First-principles data

Compound & Symmetry & Case & Method & Remark & Thermopower at 300 K for a doping level of 1e+18 cm⁻³ [μV/K] & Thermopower at 300 K for a doping level of 1e+19 cm⁻³ [μV/K] & Thermopower at 300 K for a doping level of 1e+20 cm⁻³ [μV/K] & Thermopower at 300 K for a doping level of 1e+21 cm⁻³ [μV/K] \\
\hline
AuKO$_2$ & Pmmm & hole transport & r2SCAN + spin-orbit coupling & - & 594 & 397 & 213 & 109 \\
Bi3In3S8 & R-3m & electrons & r2SCAN + spin-orbit coupling & The undoped crystal's own electrons and holes change the coefficient by 10 μV/K or more up to 10²⁰ per cm³ at 300 K, up to 10²¹ at 600 K and up to 10²¹ at 900 K, and the second set's often at heavier doping and lower temperature too. Those values hang on the overlap, and on giving electrons and holes the same relaxation time. r2SCAN can close a real gap. HSE06 gives these bands no gap & -3 & -3 & -3 & 0 \\